Relaxed structures from a DFT study of HBr adsorbed on GaN(0001), with H on three in four of the top Ga atoms

They can include metastable forms and reference structures, such as a clean host or a free molecule. Learned potentials proposed many of the starting structures, and made any amorphous part.

A slab (BrGa48H19N48), relaxed in r2SCAN+rVV10 with the first 57 atoms held:
116
Lattice="11.0056 0 0 -5.5028 9.5311 0 0 0 28" pbc="T T F"
H 1.828 0.011 5
H -0.904 1.589 5
H 1.828 3.166 5
H 7.331 3.188 5
H 4.598 4.766 5
H 7.331 6.343 5
H 1.828 6.365 5
H -0.904 7.943 5
H 1.828 9.52 5
N 7.339 0.003 6.02
N 4.586 1.589 5.953
N 10.085 1.589 6.02
N 1.836 3.18 6.02
N 7.339 3.174 6.02
N -0.917 4.766 5.953
N 4.582 4.766 6.02
N -3.667 6.357 6.02
N 1.836 6.351 6.02
N -0.921 7.943 6.02
N 4.586 7.943 5.953
N -3.667 9.528 6.02
Ga 3.708 0.068 6.603
Ga 0.917 1.589 6.64
Ga 6.341 1.589 6.603
Ga 3.708 3.109 6.603
Ga -1.795 3.245 6.603
Ga 0.839 4.766 6.603
Ga 6.42 4.766 6.64
Ga -1.795 6.286 6.603
Ga 3.708 6.422 6.603
Ga 0.917 7.943 6.64
Ga 6.341 7.943 6.603
Ga 3.708 9.463 6.603
N 3.668 0 8.559
N 9.171 0 8.559
N 0.917 1.589 8.559
N 6.42 1.589 8.559
N -1.834 3.177 8.559
N 3.668 3.177 8.559
N 0.917 4.766 8.559
N 6.42 4.766 8.559
N -1.834 6.354 8.559
N 3.668 6.354 8.559
N -4.586 7.943 8.559
N 0.917 7.943 8.559
Ga 1.834 0 9.197
Ga 7.337 0 9.197
Ga -0.917 1.589 9.197
Ga 4.586 1.589 9.197
Ga 1.834 3.177 9.197
Ga 7.337 3.177 9.197
Ga -0.917 4.766 9.197
Ga 4.586 4.766 9.197
Ga -3.668 6.354 9.197
Ga 1.834 6.354 9.197
Ga -0.917 7.943 9.197
Ga 4.586 7.943 9.197
N 1.83 0.009 11.132
N 10.093 1.578 11.135
N 1.828 3.169 11.129
N 7.333 3.18 11.13
N 4.583 4.772 11.133
N 1.84 6.364 11.134
N -0.904 7.944 11.133
N 4.579 7.944 11.145
N 1.839 9.524 11.136
N 4.588 1.589 11.16
N -0.913 4.762 11.162
N 7.328 6.355 11.155
Ga -1.828 6.376 11.741
Ga 9.169 0 11.824
Ga 0.912 1.59 11.829
Ga 6.451 1.579 11.776
Ga 9.16 3.141 11.769
Ga 3.65 3.201 11.771
Ga 6.401 4.746 11.791
Ga 0.958 4.77 11.771
Ga 3.667 6.357 11.822
Ga 0.93 7.944 11.831
Ga -4.603 7.972 11.778
Ga -1.849 9.509 11.772
N 0.915 1.583 13.74
N 6.447 1.603 13.734
N 3.649 3.193 13.723
N 9.152 3.155 13.721
N 0.944 4.761 13.723
N 6.406 4.756 13.735
N 3.663 6.341 13.749
N -1.829 6.369 13.745
N 0.92 7.943 13.742
N -4.581 7.971 13.734
N -1.831 9.51 13.725
N 9.167 0.006 13.753
Ga 4.59 1.595 14.007
Ga -0.901 4.739 14
Ga 7.31 6.359 14.116
Ga 4.564 7.941 14.386
Ga 1.839 0.032 14.496
Ga -0.902 1.571 14.5
Ga 1.818 3.15 14.491
Ga 7.337 3.187 14.492
Ga 4.566 4.77 14.501
Ga 1.834 6.37 14.499
Ga -0.871 7.967 14.497
Ga 1.84 9.517 14.5
H 1.942 0.012 16.036
H 7.265 0.047 16.042
H -0.927 1.69 16.039
H 1.844 3.192 16.035
H 7.361 3.24 16.039
H 4.618 4.649 16.038
H 1.756 6.304 16.04
H -0.97 7.914 16.041
H -3.358 6.221 16.223
H 6.981 6.59 16.307
Br 4.712 7.872 16.714

A slab (BrGa48H19N48), relaxed in r2SCAN+rVV10 with the first 57 atoms held:
116
Lattice="11.0056 0 0 -5.5028 9.5311 0 0 0 28" pbc="T T F"
H 1.828 0.011 5
H -0.904 1.589 5
H 1.828 3.166 5
H 7.331 3.188 5
H 4.598 4.766 5
H 7.331 6.343 5
H 1.828 6.365 5
H -0.904 7.943 5
H 1.828 9.52 5
N 7.339 0.003 6.02
N 4.586 1.589 5.953
N 10.085 1.589 6.02
N 1.836 3.18 6.02
N 7.339 3.174 6.02
N -0.917 4.766 5.953
N 4.582 4.766 6.02
N -3.667 6.357 6.02
N 1.836 6.351 6.02
N -0.921 7.943 6.02
N 4.586 7.943 5.953
N -3.667 9.528 6.02
Ga 3.708 0.068 6.603
Ga 0.917 1.589 6.64
Ga 6.341 1.589 6.603
Ga 3.708 3.109 6.603
Ga -1.795 3.245 6.603
Ga 0.839 4.766 6.603
Ga 6.42 4.766 6.64
Ga -1.795 6.286 6.603
Ga 3.708 6.422 6.603
Ga 0.917 7.943 6.64
Ga 6.341 7.943 6.603
Ga 3.708 9.463 6.603
N 3.668 0 8.559
N 9.171 0 8.559
N 0.917 1.589 8.559
N 6.42 1.589 8.559
N -1.834 3.177 8.559
N 3.668 3.177 8.559
N 0.917 4.766 8.559
N 6.42 4.766 8.559
N -1.834 6.354 8.559
N 3.668 6.354 8.559
N -4.586 7.943 8.559
N 0.917 7.943 8.559
Ga 1.834 0 9.197
Ga 7.337 0 9.197
Ga -0.917 1.589 9.197
Ga 4.586 1.589 9.197
Ga 1.834 3.177 9.197
Ga 7.337 3.177 9.197
Ga -0.917 4.766 9.197
Ga 4.586 4.766 9.197
Ga -3.668 6.354 9.197
Ga 1.834 6.354 9.197
Ga -0.917 7.943 9.197
Ga 4.586 7.943 9.197
N 1.834 0.005 11.13
N 1.831 3.183 11.134
N 7.332 3.186 11.132
N -0.915 4.773 11.145
N 4.596 4.767 11.129
N -3.661 6.345 11.135
N 1.823 6.354 11.134
N -0.913 7.935 11.136
N 1.826 9.521 11.133
N -0.913 1.597 11.155
N 4.585 1.587 11.16
N 4.587 7.938 11.162
Ga 9.149 0.006 11.741
Ga 0.944 1.595 11.791
Ga 6.446 1.59 11.772
Ga -1.851 3.208 11.778
Ga 3.657 3.205 11.771
Ga 0.916 4.769 11.822
Ga 6.422 4.771 11.829
Ga 3.644 6.321 11.77
Ga -1.833 6.356 11.825
Ga -4.549 7.935 11.769
Ga 0.909 7.932 11.831
Ga -1.842 9.5 11.776
N 9.156 0.003 13.745
N 0.932 1.597 13.735
N 6.437 1.575 13.725
N 3.665 3.202 13.723
N 9.145 3.188 13.734
N 0.932 4.765 13.749
N 6.426 4.764 13.74
N 3.66 6.329 13.723
N -4.557 7.949 13.721
N 0.915 7.94 13.742
N -1.86 9.515 13.734
N -1.838 6.361 13.753
Ga 4.578 1.588 14.007
Ga 4.601 7.915 14
Ga -0.908 1.615 14.116
Ga -0.905 4.784 14.386
Ga 1.826 0.006 14.492
Ga 1.841 3.197 14.501
Ga 7.307 3.189 14.496
Ga 4.618 4.766 14.491
Ga 7.345 6.333 14.5
Ga 1.821 6.362 14.499
Ga -0.908 7.931 14.5
Ga 1.79 9.503 14.497
H 1.768 0.01 16.039
H 7.388 0.031 16.041
H 1.92 3.091 16.038
H 7.273 3.089 16.036
H 4.569 4.765 16.035
H 1.918 6.398 16.04
H 7.253 6.413 16.039
H -0.921 8.03 16.042
H 10.042 1.256 16.222
H -0.94 2.018 16.305
Br -0.918 4.622 16.714

A slab (BrGa48H19N48), relaxed in r2SCAN+rVV10 with the first 57 atoms held:
116
Lattice="11.0056 0 0 -5.5028 9.5311 0 0 0 28" pbc="T T F"
H 1.828 0.011 5
H -0.904 1.589 5
H 1.828 3.166 5
H 7.331 3.188 5
H 4.598 4.766 5
H 7.331 6.343 5
H 1.828 6.365 5
H -0.904 7.943 5
H 1.828 9.52 5
N 7.339 0.003 6.02
N 4.586 1.589 5.953
N 10.085 1.589 6.02
N 1.836 3.18 6.02
N 7.339 3.174 6.02
N -0.917 4.766 5.953
N 4.582 4.766 6.02
N -3.667 6.357 6.02
N 1.836 6.351 6.02
N -0.921 7.943 6.02
N 4.586 7.943 5.953
N -3.667 9.528 6.02
Ga 3.708 0.068 6.603
Ga 0.917 1.589 6.64
Ga 6.341 1.589 6.603
Ga 3.708 3.109 6.603
Ga -1.795 3.245 6.603
Ga 0.839 4.766 6.603
Ga 6.42 4.766 6.64
Ga -1.795 6.286 6.603
Ga 3.708 6.422 6.603
Ga 0.917 7.943 6.64
Ga 6.341 7.943 6.603
Ga 3.708 9.463 6.603
N 3.668 0 8.559
N 9.171 0 8.559
N 0.917 1.589 8.559
N 6.42 1.589 8.559
N -1.834 3.177 8.559
N 3.668 3.177 8.559
N 0.917 4.766 8.559
N 6.42 4.766 8.559
N -1.834 6.354 8.559
N 3.668 6.354 8.559
N -4.586 7.943 8.559
N 0.917 7.943 8.559
Ga 1.834 0 9.197
Ga 7.337 0 9.197
Ga -0.917 1.589 9.197
Ga 4.586 1.589 9.197
Ga 1.834 3.177 9.197
Ga 7.337 3.177 9.197
Ga -0.917 4.766 9.197
Ga 4.586 4.766 9.197
Ga -3.668 6.354 9.197
Ga 1.834 6.354 9.197
Ga -0.917 7.943 9.197
Ga 4.586 7.943 9.197
N 1.829 0.009 11.132
N 7.333 0.006 11.134
N -0.907 1.59 11.129
N 4.588 1.595 11.145
N 1.841 3.168 11.135
N 7.326 3.177 11.134
N 4.589 4.758 11.136
N 7.329 6.344 11.133
N 1.834 6.359 11.13
N -0.916 4.761 11.162
N 4.585 7.941 11.16
N -0.914 7.951 11.155
Ga -1.856 6.361 11.742
Ga 3.652 0.03 11.778
Ga 9.16 0.028 11.771
Ga 0.919 1.594 11.829
Ga 6.418 1.592 11.822
Ga 9.147 3.144 11.771
Ga 3.669 3.179 11.824
Ga 0.954 4.758 11.77
Ga 6.412 4.756 11.831
Ga 3.661 6.323 11.776
Ga -4.56 7.944 11.772
Ga 0.944 7.95 11.792
N 3.641 0.011 13.734
N 9.167 0.025 13.723
N 0.923 1.588 13.74
N 6.434 1.588 13.749
N 9.162 3.152 13.723
N 0.946 4.772 13.722
N 6.418 4.764 13.742
N 3.643 6.338 13.734
N -1.849 6.358 13.747
N -4.569 7.93 13.725
N 0.932 7.951 13.736
N 3.665 3.184 13.753
Ga -0.902 4.738 14
Ga 4.578 7.943 14.006
Ga -0.909 7.97 14.117
Ga 4.597 1.607 14.385
Ga 1.804 0.013 14.496
Ga 7.343 0.02 14.501
Ga -0.886 1.59 14.491
Ga 1.842 3.156 14.5
Ga 7.324 3.186 14.499
Ga 4.595 4.753 14.5
Ga 7.292 6.326 14.497
Ga 1.826 6.36 14.492
H 10.07 1.589 16.035
H 1.752 3.236 16.039
H 7.419 3.221 16.04
H 4.581 4.851 16.042
H -3.621 6.385 16.041
H 1.77 6.365 16.039
H -3.734 9.444 16.036
H 1.921 9.446 16.039
H -0.964 7.608 16.219
H -0.946 8.368 16.31
Br 4.583 1.442 16.714

A slab (BrGa48H19N48), relaxed in r2SCAN+rVV10 with the first 57 atoms held:
116
Lattice="11.0056 0 0 -5.5028 9.5311 0 0 0 28" pbc="T T F"
H 1.828 0.011 5
H -0.904 1.589 5
H 1.828 3.166 5
H 7.331 3.188 5
H 4.598 4.766 5
H 7.331 6.343 5
H 1.828 6.365 5
H -0.904 7.943 5
H 1.828 9.52 5
N 7.339 0.003 6.02
N 4.586 1.589 5.953
N 10.085 1.589 6.02
N 1.836 3.18 6.02
N 7.339 3.174 6.02
N -0.917 4.766 5.953
N 4.582 4.766 6.02
N -3.667 6.357 6.02
N 1.836 6.351 6.02
N -0.921 7.943 6.02
N 4.586 7.943 5.953
N -3.667 9.528 6.02
Ga 3.708 0.068 6.603
Ga 0.917 1.589 6.64
Ga 6.341 1.589 6.603
Ga 3.708 3.109 6.603
Ga -1.795 3.245 6.603
Ga 0.839 4.766 6.603
Ga 6.42 4.766 6.64
Ga -1.795 6.286 6.603
Ga 3.708 6.422 6.603
Ga 0.917 7.943 6.64
Ga 6.341 7.943 6.603
Ga 3.708 9.463 6.603
N 3.668 0 8.559
N 9.171 0 8.559
N 0.917 1.589 8.559
N 6.42 1.589 8.559
N -1.834 3.177 8.559
N 3.668 3.177 8.559
N 0.917 4.766 8.559
N 6.42 4.766 8.559
N -1.834 6.354 8.559
N 3.668 6.354 8.559
N -4.586 7.943 8.559
N 0.917 7.943 8.559
Ga 1.834 0 9.197
Ga 7.337 0 9.197
Ga -0.917 1.589 9.197
Ga 4.586 1.589 9.197
Ga 1.834 3.177 9.197
Ga 7.337 3.177 9.197
Ga -0.917 4.766 9.197
Ga 4.586 4.766 9.197
Ga -3.668 6.354 9.197
Ga 1.834 6.354 9.197
Ga -0.917 7.943 9.197
Ga 4.586 7.943 9.197
N 1.83 0.003 11.13
N -0.92 1.595 11.133
N 7.343 3.187 11.134
N -0.924 4.767 11.145
N 4.599 4.767 11.133
N -3.663 6.347 11.136
N 1.83 6.363 11.132
N -0.913 7.933 11.134
N 1.828 9.523 11.129
N 4.589 1.585 11.162
N 1.825 3.178 11.155
N 4.588 7.943 11.16
Ga 3.674 3.2 11.742
Ga 9.153 0.024 11.771
Ga 0.898 1.569 11.791
Ga 6.461 1.593 11.771
Ga -1.836 3.18 11.822
Ga 0.899 4.796 11.777
Ga 6.433 4.767 11.831
Ga 3.654 6.332 11.772
Ga -1.837 6.354 11.824
Ga -4.555 7.934 11.776
Ga 0.912 7.944 11.829
Ga -1.846 9.495 11.769
N 9.152 0.016 13.723
N 0.903 1.58 13.735
N 6.446 1.584 13.723
N 3.673 3.192 13.746
N 9.165 3.164 13.749
N 0.921 4.795 13.733
N 6.423 4.767 13.742
N 3.671 6.333 13.725
N 0.915 7.937 13.74
N -4.559 7.957 13.734
N -1.854 9.509 13.721
N -1.839 6.361 13.753
Ga 4.602 1.562 14
Ga 4.589 7.949 14.007
Ga 1.806 3.183 14.115
Ga -0.939 4.765 14.385
Ga 1.834 0.01 14.492
Ga 10.068 1.593 14.501
Ga 7.336 3.193 14.499
Ga 4.632 4.79 14.497
Ga 7.343 6.34 14.5
Ga 1.838 6.387 14.496
Ga -0.903 7.925 14.5
Ga 1.818 9.504 14.491
H 7.346 0.015 16.035
H 1.858 0.062 16.039
H 10.12 1.472 16.038
H 7.258 3.127 16.04
H 4.535 4.739 16.041
H 1.942 6.366 16.036
H 7.265 6.401 16.042
H -0.927 8.045 16.039
H 2.147 3.044 16.224
H 1.479 3.41 16.305
Br -0.787 4.693 16.713

A slab (BrGa48H19N48), relaxed in r2SCAN+rVV10 with the first 57 atoms held:
116
Lattice="11.0056 0 0 -5.5028 9.5311 0 0 0 28" pbc="T T F"
H 1.828 0.011 5
H -0.904 1.589 5
H 1.828 3.166 5
H 7.331 3.188 5
H 4.598 4.766 5
H 7.331 6.343 5
H 1.828 6.365 5
H -0.904 7.943 5
H 1.828 9.52 5
N 7.339 0.003 6.02
N 4.586 1.589 5.953
N 10.085 1.589 6.02
N 1.836 3.18 6.02
N 7.339 3.174 6.02
N -0.917 4.766 5.953
N 4.582 4.766 6.02
N -3.667 6.357 6.02
N 1.836 6.351 6.02
N -0.921 7.943 6.02
N 4.586 7.943 5.953
N -3.667 9.528 6.02
Ga 3.708 0.068 6.603
Ga 0.917 1.589 6.64
Ga 6.341 1.589 6.603
Ga 3.708 3.109 6.603
Ga -1.795 3.245 6.603
Ga 0.839 4.766 6.603
Ga 6.42 4.766 6.64
Ga -1.795 6.286 6.603
Ga 3.708 6.422 6.603
Ga 0.917 7.943 6.64
Ga 6.341 7.943 6.603
Ga 3.708 9.463 6.603
N 3.668 0 8.559
N 9.171 0 8.559
N 0.917 1.589 8.559
N 6.42 1.589 8.559
N -1.834 3.177 8.559
N 3.668 3.177 8.559
N 0.917 4.766 8.559
N 6.42 4.766 8.559
N -1.834 6.354 8.559
N 3.668 6.354 8.559
N -4.586 7.943 8.559
N 0.917 7.943 8.559
Ga 1.834 0 9.197
Ga 7.337 0 9.197
Ga -0.917 1.589 9.197
Ga 4.586 1.589 9.197
Ga 1.834 3.177 9.197
Ga 7.337 3.177 9.197
Ga -0.917 4.766 9.197
Ga 4.586 4.766 9.197
Ga -3.668 6.354 9.197
Ga 1.834 6.354 9.197
Ga -0.917 7.943 9.197
Ga 4.586 7.943 9.197
N 1.831 0.006 11.133
N -0.91 1.588 11.133
N 1.831 3.171 11.133
N 7.334 3.183 11.133
N 4.592 4.766 11.133
N 7.334 6.349 11.133
N 1.831 6.36 11.133
N -0.91 7.943 11.133
N 1.831 9.525 11.133
N 4.585 1.589 11.162
N -0.917 4.766 11.162
N 4.586 7.943 11.163
Ga 9.158 0.023 11.778
Ga 0.918 1.589 11.829
Ga 6.446 1.588 11.775
Ga 3.655 3.201 11.778
Ga 9.159 3.154 11.775
Ga 0.945 4.766 11.778
Ga 6.419 4.767 11.825
Ga 3.655 6.331 11.779
Ga -1.848 6.378 11.778
Ga -4.559 7.943 11.779
Ga 0.917 7.943 11.829
Ga -1.848 9.507 11.778
N 9.159 0.021 13.736
N 0.917 1.589 13.737
N 6.443 1.588 13.734
N 3.656 3.199 13.736
N 9.161 3.157 13.734
N 0.942 4.766 13.736
N 6.419 4.767 13.735
N 3.657 6.333 13.737
N -1.846 6.376 13.736
N -4.561 7.942 13.737
N 0.918 7.943 13.737
N -1.847 9.51 13.736
Ga 4.583 1.588 14.013
Ga -0.915 4.768 14.014
Ga 4.586 7.943 14.016
Ga 1.822 0.021 14.496
Ga -0.892 1.587 14.495
Ga 1.821 3.156 14.496
Ga 7.325 3.198 14.467
Ga 4.609 4.765 14.495
Ga 7.326 6.334 14.495
Ga 1.822 6.376 14.496
Ga -0.892 7.943 14.496
Ga 1.823 9.509 14.495
H 7.34 0.022 16.041
H 10.071 1.596 16.04
H 1.838 3.183 16.042
H 7.34 3.17 16.024
H 4.586 4.76 16.041
H 1.838 6.349 16.042
H -3.664 6.35 16.042
H -0.924 7.943 16.042
H -3.666 9.526 16.042
H 7.83 2.445 17.546
Br 8.165 1.995 18.863
